Computed values

Compound	Symmetry	Theory	Remark	Result
Zr4InSnN2	#187	rVV10	-	ΔHf -1.11 eV/atom
CuGeBi	#156	HSE06	-	incompressibility 41 GPa
Ba2Rh2Zn	#166	optB88-vdW	doubtful: it includes the strain energy of another functional's geometry	ΔHf -0.30 eV/atom
FeCo5Al3Si3	#44	LDA	-	calculated E_gap 0.00 eV